Computed values

Formula  Case  Method  Shortest bond length Zr-O [Å]  Longest bond length Zr-O [Å]  Bond length Zr-O (to the adsorbate) [Å]
hydroxylated monoclinic ZrO2(-111) surface (4.5 bridging OH/nm²)  surface Zr atom (bonded to 7 O, and to O of the adsorbate; 1.2 Å below the adsorbate-free surface's top heavy atom) beside intact adsorbed CoCp(CO)2, coverage 0.75 per nm²  r2SCAN+rVV10  2.09  2.42  2.68